We ran r²SCAN on NaLa(SO<sub>4</sub>)<sub>2</sub>·H<sub>2</sub>O (P3<sub>1</sub>21) and found that its n(S 3p) per atom summed over filled states is 1.2, its sulfur 3p band centre (filled states only, valence band top at zero) is -5.83 eV, its n(O 2p) per atom summed over filled states is 4.9 and its oxygen 2p band centre (filled states only, valence band top at zero) is -2.60 eV.

When RhNiFeTa (Pmmm) is calculated with r²SCAN, the n(Ta 5d) per atom summed over filled states is 4.0, the normalized first moment of the occupied Ta 5d projected density of states about E<sub>F</sub> is -3.51 eV, the n(Fe 3d) per atom summed over filled states is 6.7, the normalized first moment of the occupied Fe 3d projected density of states about E<sub>F</sub> is -2.77 eV, the n(Ni 3d) per atom summed over filled states is 8.8 and the normalized first moment of the occupied Ni 3d projected density of states about E<sub>F</sub> is -2.37 eV.

We ran r²SCAN on TiVW14 (Cmmm) and found that its n(Ti 3d) per atom summed over filled states is 2.9, its normalized first moment of the occupied Ti 3d projected density of states about E<sub>F</sub> is -1.79 eV, its n(V 3d) per atom summed over filled states is 3.9, its normalized first moment of the occupied V 3d projected density of states about E<sub>F</sub> is -1.78 eV, its n(W 5d) per atom summed over filled states is 4.9 and its normalized first moment of the occupied W 5d projected density of states about E<sub>F</sub> is -2.91 eV.

We ran r²SCAN on GaNdBaO<sub>4</sub> (P2<sub>1</sub>2<sub>1</sub>2<sub>1</sub>) and found that its n(Ba 5p) per atom summed over filled states is 5.9, its barium 5p band centre (filled states only, valence band top at zero) is -10.49 eV, its n(Nd 5d) per atom summed over filled states is 1.2, its neodymium 5d band centre (filled states only, valence band top at zero) is -2.12 eV, its n(Ga 4s) per atom summed over filled states is 0.5 and its gallium 4s band centre (filled states only, valence band top at zero) is -5.10 eV.

When PbPd<sub>5</sub>P (P4/mmm) is calculated with r²SCAN, the n(P 3p) per atom summed over filled states is 3.5 and the normalized first moment of the occupied P 3p projected density of states about E<sub>F</sub> is -5.57 eV.

We ran r²SCAN on Zr2O3 (Pnma) and found that its n(Zr 4d) per atom summed over filled states is 2.2, its zirconium 4d band centre (filled states only, valence band top at zero) is -4.65 eV, its n(O 2p) per atom summed over filled states is 4.9 and its oxygen 2p band centre (filled states only, valence band top at zero) is -6.27 eV.

When Ca2Ni4GeSb3 (P-4m2) is calculated with r²SCAN, the n(Sb 5s) per atom summed over filled states is 1.7, the normalized first moment of the occupied Sb 5s projected density of states about E<sub>F</sub> is -10.12 eV, the n(Sb 5p) per atom summed over filled states is 3.9 and the normalized first moment of the occupied Sb 5p projected density of states about E<sub>F</sub> is -3.69 eV.

When SnIr<sub>2</sub>Ba<sub>2</sub> (C2/c) is calculated with r²SCAN, the n(Ba 5p) per atom summed over filled states is 6.0, the normalized first moment of the occupied Ba 5p projected density of states about E<sub>F</sub> is -13.58 eV, the n(Ir 5d) per atom summed over filled states is 8.4, the normalized first moment of the occupied Ir 5d projected density of states about E<sub>F</sub> is -2.25 eV, the n(Sn 5s) per atom summed over filled states is 1.6 and the normalized first moment of the occupied Sn 5s projected density of states about E<sub>F</sub> is -7.59 eV.

When In<sub>2</sub>Sr<sub>3</sub>Li (P-3m1) is calculated with r²SCAN, the n(In 5s) per atom summed over filled states is 1.7, the normalized first moment of the occupied In 5s projected density of states about E<sub>F</sub> is -5.05 eV, the n(In 5p) per atom summed over filled states is 3.1 and the normalized first moment of the occupied In 5p projected density of states about E<sub>F</sub> is -0.98 eV.

We ran r²SCAN on BaSr4U3O14 (Cmce) and found that its n(Ba 5p) per atom summed over filled states is 5.9, its barium 5p band centre (filled states only, valence band top at zero) is -10.70 eV, its n(U 6d) per atom summed over filled states is 1.7, its uranium 6d band centre (filled states only, valence band top at zero) is -3.00 eV, its n(U 5f) per atom summed over filled states is 2.5 and its uranium 5f band centre (filled states only, valence band top at zero) is -1.65 eV.

We ran r²SCAN on Y2RuIrGa4 (Amm2) and found that its n(Y 4d) per atom summed over filled states is 2.0, its normalized first moment of the occupied Y 4d projected density of states about E<sub>F</sub> is -2.67 eV, its n(Ru 4d) per atom summed over filled states is 7.5, its normalized first moment of the occupied Ru 4d projected density of states about E<sub>F</sub> is -1.94 eV, its n(Ir 5d) per atom summed over filled states is 8.1 and its normalized first moment of the occupied Ir 5d projected density of states about E<sub>F</sub> is -2.73 eV.

We ran r²SCAN on V2FeNiIr2Al2 (P-4m2) and found that its n(V 3d) per atom summed over filled states is 3.9, its normalized first moment of the occupied V 3d projected density of states about E<sub>F</sub> is -2.64 eV, its n(Fe 3d) per atom summed over filled states is 6.9, its normalized first moment of the occupied Fe 3d projected density of states about E<sub>F</sub> is -2.34 eV, its n(Ni 3d) per atom summed over filled states is 8.8 and its normalized first moment of the occupied Ni 3d projected density of states about E<sub>F</sub> is -2.51 eV.

When Zn<sub>3</sub>V (P4/mmm) is calculated with r²SCAN, the n(V 3d) per atom summed over filled states is 4.4, the normalized first moment of the occupied V 3d projected density of states about E<sub>F</sub> is -1.36 eV, the n(Zn 3d) per atom summed over filled states is 10 and the normalized first moment of the occupied Zn 3d projected density of states about E<sub>F</sub> is -7.42 eV.

When Pd<sub>6</sub>YGe (P4/mmm) is calculated with r²SCAN, the n(Y 4d) per atom summed over filled states is 2.0, the normalized first moment of the occupied Y 4d projected density of states about E<sub>F</sub> is -2.80 eV, the n(Pd 4d) per atom summed over filled states is 9.3, the normalized first moment of the occupied Pd 4d projected density of states about E<sub>F</sub> is -2.78 eV, the n(Ge 4s) per atom summed over filled states is 1.5 and the normalized first moment of the occupied Ge 4s projected density of states about E<sub>F</sub> is -8.64 eV.

We ran r²SCAN on NaCs<sub>2</sub>SbF<sub>6</sub> (R-3m) and found that its n(F 2p) per atom summed over filled states is 5.7 and its fluorine 2p band centre (filled states only, valence band top at zero) is -3.71 eV.

We ran r²SCAN on La5Sn2Si (Pbam) and found that its n(Sn 5p) per atom summed over filled states is 3.0, its normalized first moment of the occupied Sn 5p projected density of states about E<sub>F</sub> is -1.45 eV, its n(Si 3p) per atom summed over filled states is 2.9 and its normalized first moment of the occupied Si 3p projected density of states about E<sub>F</sub> is -1.68 eV.

We ran r²SCAN on Ca3Pd3Ga8 (Immm) and found that its n(Pd 4d) per atom summed over filled states is 9.4, its normalized first moment of the occupied Pd 4d projected density of states about E<sub>F</sub> is -3.31 eV, its n(Ga 4s) per atom summed over filled states is 1.1, its normalized first moment of the occupied Ga 4s projected density of states about E<sub>F</sub> is -6.62 eV, its n(Ga 4p) per atom summed over filled states is 2.4 and its normalized first moment of the occupied Ga 4p projected density of states about E<sub>F</sub> is -3.09 eV.

We ran r²SCAN on ZnPtIrTi (F-43m) and found that its n(Ti 3d) per atom summed over filled states is 2.8, its normalized first moment of the occupied Ti 3d projected density of states about E<sub>F</sub> is -3.27 eV, its n(Ir 5d) per atom summed over filled states is 8.2, its normalized first moment of the occupied Ir 5d projected density of states about E<sub>F</sub> is -3.33 eV, its n(Pt 5d) per atom summed over filled states is 9.0 and its normalized first moment of the occupied Pt 5d projected density of states about E<sub>F</sub> is -4.31 eV.

When RuLa<sub>2</sub>Ca (R-3m) is calculated with r²SCAN, the n(La 5d) per atom summed over filled states is 2.2, the normalized first moment of the occupied La 5d projected density of states about E<sub>F</sub> is -1.60 eV, the n(La 4f) per atom summed over filled states is 0.2, the normalized first moment of the occupied La 4f projected density of states about E<sub>F</sub> is -1.55 eV, the n(Ru 4d) per atom summed over filled states is 7.5 and the normalized first moment of the occupied Ru 4d projected density of states about E<sub>F</sub> is -1.81 eV.

We ran r2SCAN+U on CuK<sub>2</sub>Cl<sub>2</sub>F<sub>2</sub> (Cmce) and found that its n(F 2p) per atom summed over filled states is 5.8 and its fluorine 2p band centre (filled states only, valence band top at zero) is -2.65 eV.

When Ba2FePdO6 (Fm-3m) is calculated with r2SCAN+U, the n(Ba 5p) per atom summed over filled states is 5.9, the barium 5p band centre (filled states only, valence band top at zero) is -10.01 eV, the n(Fe 3d) per atom summed over filled states is 5.7, the iron 3d band centre (filled states only, valence band top at zero) is -5.51 eV, the n(Pd 4d) per atom summed over filled states is 7.8 and the palladium 4d band centre (filled states only, valence band top at zero) is -4.02 eV.

When Al<sub>4</sub>ZnPt<sub>3</sub>Sr<sub>2</sub> (P-4m2) is calculated with r²SCAN, the n(Pt 5d) per atom summed over filled states is 9.2, the normalized first moment of the occupied Pt 5d projected density of states about E<sub>F</sub> is -3.72 eV, the n(Zn 3d) per atom summed over filled states is 9.9, the normalized first moment of the occupied Zn 3d projected density of states about E<sub>F</sub> is -7.69 eV, the n(Al 3p) per atom summed over filled states is 2.4 and the normalized first moment of the occupied Al 3p projected density of states about E<sub>F</sub> is -3.09 eV.

We ran r²SCAN on PtPd<sub>3</sub>Ni<sub>3</sub> (R-3) and found that its n(Ni 3d) per atom summed over filled states is 8.7, its normalized first moment of the occupied Ni 3d projected density of states about E<sub>F</sub> is -2.16 eV, its n(Pd 4d) per atom summed over filled states is 9.3, its normalized first moment of the occupied Pd 4d projected density of states about E<sub>F</sub> is -2.98 eV, its n(Pt 5d) per atom summed over filled states is 9.0 and its normalized first moment of the occupied Pt 5d projected density of states about E<sub>F</sub> is -3.45 eV.

When Al<sub>6</sub>MoNb (P4/mmm) is calculated with r²SCAN, the n(Nb 4d) per atom summed over filled states is 4.8, the normalized first moment of the occupied Nb 4d projected density of states about E<sub>F</sub> is -2.65 eV, the n(Mo 4d) per atom summed over filled states is 5.7, the normalized first moment of the occupied Mo 4d projected density of states about E<sub>F</sub> is -2.66 eV, the n(Al 3p) per atom summed over filled states is 2.1 and the normalized first moment of the occupied Al 3p projected density of states about E<sub>F</sub> is -4.43 eV.